According to r2SCAN+rVV10, a surface Co atom (bonded to 7 Si, and to I of the adsorbate; 0.5 Å below the adsorbate-free surface's top heavy atom; one of 3 alike) beside intact adsorbed SiI4 on (111)-oriented CoSi2 with a bare surface ending in the atomic planes Si, Co, Si (surface coverage 0.91 nm⁻²) (remark: at best metastable, as a reacted form is lower) has a minimum bond distance r_min(Co–Si) of 2.25 Å, a maximum bond distance r_max(Co–Si) of 2.36 Å and a r(Co_surf–I_ads) of 2.78 Å.